Compound; Case; Theory; Remark; 2D stress along the metal-oxygen chain axis (positive if tensile) [N/m]; 2D stress along the halogen-bridged axis (positive if tensile) [N/m]
an NbOI2-type monolayer of NbOI2; at +2% strain along the halogen-bridged axis with the other axis held, relaxed from a polar start; DFT (r2SCAN); not checked against measurements; 0.09; 1.32